At the r2SCAN+rVV10 level, GdPuBr6 (space group No. 5) shows an electrons per atom (filled shells, Gd 5d) of 1.7, an electrons per atom (filled shells, Gd 4f) of 7.1, a band centre from the valence band top (filled shells, Gd 4f) of -5.17 eV, an electrons per atom (filled shells, Pu 6d) of 1.9, an electrons per atom (filled shells, Pu 5f) of 5.3 and a band centre from the valence band top (filled shells, Pu 5f) of -0.58 eV.
At the DFT-r2SCAN level, Er5Si4 (space group No. 14) shows an electrons per atom (filled shells, Er 5d) of 2.1, a band centre from the Fermi level (filled shells, Er 5d) of -2.35 eV, an electrons per atom (filled shells, Si 3p) of 3.1 and a band centre from the Fermi level (filled shells, Si 3p) of -2.43 eV.
According to r2SCAN+rVV10, C13H10ClNO (space group No. 2) has an electrons per atom (filled shells, C 2p) of 2.8, a band centre from the valence band top (filled shells, C 2p) of -4.74 eV, an electrons per atom (filled shells, H 1s) of 0.7, a band centre from the valence band top (filled shells, H 1s) of -5.89 eV, an electrons per atom (filled shells, O 2p) of 4.7 and a band centre from the valence band top (filled shells, O 2p) of -3.09 eV.
According to r2SCAN+rVV10, K6HBr3Cl2 (space group C2/m) has an electrons per atom (filled shells, Cl 3p) of 5.8 and a band centre from the valence band top (filled shells, Cl 3p) of -2.38 eV.
At the DFT-r2SCAN level, TaVNi (space group No. 74) shows an electrons per atom (filled shells, Ta 5d) of 4.1, a band centre from the Fermi level (filled shells, Ta 5d) of -2.17 eV, an electrons per atom (filled shells, V 3d) of 4.0, a band centre from the Fermi level (filled shells, V 3d) of -1.90 eV, an electrons per atom (filled shells, Ni 3d) of 8.7 and a band centre from the Fermi level (filled shells, Ni 3d) of -2.76 eV.
At the DFT-r2SCAN level, CdTaSbO6 (space group No. 163) shows an electrons per atom (filled shells, Cd 4d) of 10, a band centre from the valence band top (filled shells, Cd 4d) of -5.76 eV, an electrons per atom (filled shells, Ta 5d) of 2.3, a band centre from the valence band top (filled shells, Ta 5d) of -3.40 eV, an electrons per atom (filled shells, Sb 5s) of 0.7 and a band centre from the valence band top (filled shells, Sb 5s) of -7.54 eV.
At the r2SCAN+rVV10 level, K8PaO6 (space group No. 148) shows an electrons per atom (filled shells, O 2p) of 5.0 and a band centre from the Fermi level (filled shells, O 2p) of -1.86 eV.
According to DFT-r2SCAN, Yb2O2Se (space group No. 164) has an electrons per atom (filled shells, Yb 5d) of 1.3, a band centre from the Fermi level (filled shells, Yb 5d) of -3.41 eV, an electrons per atom (filled shells, Yb 4f) of 13.2, a band centre from the Fermi level (filled shells, Yb 4f) of -1.84 eV, an electrons per atom (filled shells, O 2p) of 4.9 and a band centre from the Fermi level (filled shells, O 2p) of -3.34 eV.
At the DFT-r2SCAN level, NdCuAl (space group P-62m) shows an electrons per atom (filled shells, Nd 5d) of 2.4, a band centre from the Fermi level (filled shells, Nd 5d) of -2.10 eV, an electrons per atom (filled shells, Cu 3d) of 9.7, a band centre from the Fermi level (filled shells, Cu 3d) of -3.40 eV, an electrons per atom (filled shells, Al 3p) of 2.4 and a band centre from the Fermi level (filled shells, Al 3p) of -2.31 eV.
At the DFT-r2SCAN level, PdAu2Al6 (space group No. 71) shows an electrons per atom (filled shells, Pd 4d) of 9.3, a band centre from the Fermi level (filled shells, Pd 4d) of -4.40 eV, an electrons per atom (filled shells, Au 5d) of 9.5, a band centre from the Fermi level (filled shells, Au 5d) of -6.22 eV, an electrons per atom (filled shells, Al 3p) of 2.1 and a band centre from the Fermi level (filled shells, Al 3p) of -3.64 eV.
At the DFT-r2SCAN level, Ta3Nb4Sn (space group No. 123) shows an electrons per atom (filled shells, Sn 5p) of 2.9 and a band centre from the Fermi level (filled shells, Sn 5p) of -3.34 eV.
According to DFT-r2SCAN, La3CoIn (space group P63/mmc) has an electrons per atom (filled shells, In 5s) of 1.2, a band centre from the Fermi level (filled shells, In 5s) of -5.29 eV, an electrons per atom (filled shells, In 5p) of 2.2 and a band centre from the Fermi level (filled shells, In 5p) of -1.22 eV.